Simulation summary

| Crystal | Symmetry | System | Functional | Remark | Magnetization M [Bohr magnetons per atom] |
|---|---|---|---|---|---|
| FeSi-type manganese monosilicide | - | (001) face, 4.5 Å thick | PBEsol | - | 1.1 |
| orthorhombic CoFe | Cmme, No. 67 | (010) face, 8.1 Å thick | revPBE | - | 2.3 |
| MnNbAs2 | P-3m1 | (11-20) surface, 6.8 Å film | PBEsol | - | 0.9 |
| orthorhombic Fe3CoB2 | Fmm2, No. 42 | (110) face, 3.5 Å thick | r2SCAN | - | 1.4 |
| rutile chromium dioxide | - | (001) face, 4.4 Å thick | PBE | - | 0.4 |
| tetragonal LaAgCoGe2 | I-4m2, No. 119 | (100) face, 6.3 Å thick | PBEsol | - | 0.0 |
| orthorhombic ordered CeSi0.5Ge0.5 | Pmn21, No. 31 | (100) face, 3.9 Å thick | LDA | - | 0.5 |
| NaMnF4 | P21/c | - | PBE | - | 0.7 |
| tetragonal MnFe2Co | P4mm, No. 99 | - | RPBE | - | 2.0 |
| trigonal CoZnOS | P3m1, No. 156 | (11-20) face, 6.9 Å thick | LDA | - | 0.7 |
| Co2Ge | Pnma | (010) surface, 7.6 Å film | PBEsol | - | 0.6 |
| Ni | Fm-3m | (001) surface, 13.9 Å film | PBEsol | - | 0.6 |
| tetragonal CoCu2 | I4/mmm, No. 139 | (001) face, 11.0 Å thick | LDA | - | 0.6 |
| CuMnAs | P4/nmm | (100) surface, 7.1 Å film | PBE | not the ground state | 1.0 |
| L10 PtFe | P4/mmm | (110) surface, 9.5 Å film | PBEsol | - | 1.7 |
| rutile VO2 | P42/mnm | (001) surface, 7.1 Å film | PBEsol | - | 0.2 |